First-principles data

Calculations on Ti2MoGeC (space group Cmcm) with DFT-PBEsol yield a bulk modulus of 194 GPa.

Calculations on β-GaNi with DFT-r2SCAN yield a bulk modulus of 178 GPa.

Calculations on cubic NiLuAs (space group #216) with DFT-r2SCAN yield a bulk modulus of 118 GPa.

Calculations on monoclinic Cr5BaS8 (space group #12) with DFT-r2SCAN yield a bulk modulus of 71 GPa.